Calculated properties

gas-phase dissociation NbF5(SMe2)⁺ (in loosely held pieces) → NbF5 + Me2S⁺ / ωB97M-V//ωB97X-D3(BJ) (remark: not checked against measurements) / dissociation energy (T = 0 K): 0.35 eV
the gas-phase dissociation Y(OAc)3⁻ → Y(OAc)2⁻ + OAc / ωB97M-V//ωB97X-D3(BJ) (remark: not checked against measurements; the ion is at best metastable) / dissociation energy (T = 0 K): 5.50 eV
the gas-phase dissociation MnCp(C2Me2)(CO)⁻ → Mn(C2Me2)(CO)⁻ + Cp, C2Me2: 2-butyne / ωB97M-V//ωB97X-D3(BJ) (remark: not checked against measurements; a ground state's spin is unsure; spin-contaminated) / dissociation energy (T = 0 K): 2.98 eV
the gas-phase dissociation ScCp2Br⁺ → ScCp2 + Br⁺ / ωB97M-V//ωB97X-D3(BJ) (remark: not checked against measurements) / dissociation energy (T = 0 K): 7.89 eV
gas-phase dissociation CoCp(CO)(thf)⁻ (in loosely held pieces) → Co(CO)(thf) + Cp⁻, thf: tetrahydrofuran / ωB97M-V//ωB97X-D3(BJ) (remark: not checked against measurements; spin-contaminated) / dissociation energy (T = 0 K): 1.96 eV
gas-phase dissociation SnMe3(dmae)⁺ → SnMe3 + dmae⁺ (rearranged), dmae: 2-dimethylaminoethoxo / ωB97M-V//ωB97X-D3(BJ) (remark: not checked against measurements) / dissociation energy (T = 0 K): 1.12 eV
gas-phase dissociation Co(CO)(NO)(NMe3)⁺ → Co(CO)(NO)⁺ + NMe3 / ωB97M-V//ωB97X-D3(BJ) (remark: not checked against measurements; spin-contaminated) / dissociation energy (T = 0 K): 2.13 eV
gas-phase fragmentation of precursor ion [W(CO)₅(NH₃)]⁻ (a loose complex) to product ion [W(CO)₅]⁻ by neutral loss of NH₃ / ωB97M-V//ωB97X-D3(BJ) (remark: not checked against measurements) / dissociation energy (T = 0 K): 0.17 eV
the gas-phase dissociation Fe(chd)(CO)3⁺ → Fe(chd)(CO)2 + CO⁺, chd: 1,3-cyclohexadiene / ωB97M-V//ωB97X-D3(BJ) (remark: not checked against measurements; the double hybrid and the other functionals disagree; a ground state's spin is unsure) / dissociation energy (T = 0 K): 8.88 eV
gas-phase dissociation LaEt2(NH2)⁻ → LaEt2⁻ (rearranged) + NH2 / ωB97M-V//ωB97X-D3(BJ) (remark: not checked against measurements) / dissociation energy (T = 0 K): 3.76 eV
gas-phase dissociation NiF(iPr-amd)⁻ → Ni(iPr-amd)⁻ (rearranged) + F, iPr-amd: N,N'-diisopropylacetamidinato / ωB97M-V//ωB97X-D3(BJ) (remark: not checked against measurements; spin-contaminated; lacks the spin-orbit correction) / dissociation energy (T = 0 K): 5.74 eV
gas-phase dissociation AlMe2(NC4H8)⁻ → AlMe2⁻ + NC4H8, ligand: pyrrolidino / ωB97M-V//ωB97X-D3(BJ) (remark: not checked against measurements; the ion is at best metastable) / dissociation energy (T = 0 K): 2.88 eV
Cr(C₂H₄)(CO)₄⁺ → CO⁺ + Cr(C₂H₄)(CO)₃ (gas phase) / ωB97M-V//ωB97X-D3(BJ) (remark: not checked against measurements; far from the other functionals; the double hybrid and the other functionals disagree; a ground state's spin is unsure) / dissociation energy (T = 0 K): 8.76 eV
the gas-phase dissociation NbCl5(SMe2)⁺ (in loosely held pieces) → NbCl5⁺ + Me2S / ωB97M-V//ωB97X-D3(BJ) (remark: not checked against measurements; DFT may falsely share the charge between the ion's pieces) / dissociation energy (T = 0 K): 2.22 eV
gas-phase dissociation Co(CO)(NO)(NMe3)⁻ → Co(CO)(NO)⁻ + NMe3 / ωB97M-V//ωB97X-D3(BJ) (remark: not checked against measurements; spin-contaminated) / dissociation energy (T = 0 K): 0.16 eV
the gas-phase dissociation LaCl2(NEt2)⁺ → LaCl(NEt2) + Cl⁺ / ωB97M-V//ωB97X-D3(BJ) (remark: not checked against measurements) / dissociation energy (T = 0 K): 11.05 eV
gas-phase dissociation SbH(tBu)2⁻ → Sb(tBu)2 + H⁻ / ωB97M-V//ωB97X-D3(BJ) (remark: not checked against measurements; the ion is at best metastable) / dissociation energy (T = 0 K): 1.65 eV
gas-phase dissociation Hf(OMe)4(thf)⁺ → Hf(OMe)3(thf)⁺ + OCH3, thf: tetrahydrofuran / ωB97M-V//ωB97X-D3(BJ) (remark: not checked against measurements) / dissociation energy (T = 0 K): 0.96 eV
gas-phase dissociation ScPhCl2⁻ (rearranged) → ScCl2⁻ + Ph / ωB97M-V//ωB97X-D3(BJ) (remark: not checked against measurements) / dissociation energy (T = 0 K): 3.40 eV
gas-phase dissociation Co(vtms)(CO)(NO)⁺ (rearranged) → Co(CO)(NO)⁺ + SiMe3(vinyl), vtms: vinyltrimethylsilane / ωB97M-V//ωB97X-D3(BJ) (remark: not checked against measurements; spin-contaminated) / dissociation energy (T = 0 K): 1.89 eV
gas-phase dissociation Hf(NMe2)3(SMe)⁻ → Hf(NMe2)2(SMe)⁻ + NMe2 / ωB97M-V//ωB97X-D3(BJ) (remark: not checked against measurements; the ion is at best metastable) / dissociation energy (T = 0 K): 3.55 eV
gas-phase dissociation Si(OMe)3(dmae)⁺ → Si(OMe)3⁺ + dmae, dmae: 2-dimethylaminoethoxo / ωB97M-V//ωB97X-D3(BJ) (remark: not checked against measurements) / dissociation energy (T = 0 K): 4.08 eV
the gas-phase dissociation Nb(SiMe3)F4⁻ → NbF4 + SiMe3⁻ / ωB97M-V//ωB97X-D3(BJ) (remark: not checked against measurements) / dissociation energy (T = 0 K): 2.94 eV
gas-phase dissociation LaCl3(PMe3)⁺ → LaCl3 + PMe3⁺ / ωB97M-V//ωB97X-D3(BJ) (remark: not checked against measurements) / dissociation energy (T = 0 K): 0.77 eV
gas-phase dissociation NbHEt4⁺ (rearranged) → NbHEt3 + C2H5⁺ / ωB97M-V//ωB97X-D3(BJ) (remark: not checked against measurements) / dissociation energy (T = 0 K): 4.14 eV
gas-phase dissociation Mn(OH)(hfac)⁻ → Mn(OH) + hfac⁻, hfac: hexafluoroacetylacetonato / ωB97M-V//ωB97X-D3(BJ) (remark: not checked against measurements; spin-contaminated) / dissociation energy (T = 0 K): 2.76 eV
gas-phase dissociation LaH(iPr)2⁻ (rearranged) → La(iPr)2 + H⁻ / ωB97M-V//ωB97X-D3(BJ) (remark: not checked against measurements) / dissociation energy (T = 0 K): 2.60 eV
the gas-phase dissociation TiF2(NMe2)⁺ → TiF2 + NMe2⁺ (rearranged) / ωB97M-V//ωB97X-D3(BJ) (remark: not checked against measurements) / dissociation energy (T = 0 K): 1.75 eV
gas-phase dissociation LaEt2(OH)⁺ (rearranged) → LaEt2 + OH⁺ / ωB97M-V//ωB97X-D3(BJ) (remark: not checked against measurements) / dissociation energy (T = 0 K): 11.87 eV
gas-phase dissociation LaPhCl2⁺ (rearranged) → LaCl2⁺ + Ph / ωB97M-V//ωB97X-D3(BJ) (remark: not checked against measurements) / dissociation energy (T = 0 K): 1.85 eV
gas-phase dissociation GaMe2(hmds)⁺ → GaMe2⁺ + hmds, hmds: bis(trimethylsilyl)amido / ωB97M-V//ωB97X-D3(BJ) (remark: not checked against measurements) / dissociation energy (T = 0 K): 2.37 eV
gas-phase dissociation PMe2(NEtMe)⁺ → PMe2 + NEtMe⁺ (rearranged) / ωB97M-V//ωB97X-D3(BJ) (remark: not checked against measurements) / dissociation energy (T = 0 K): 1.04 eV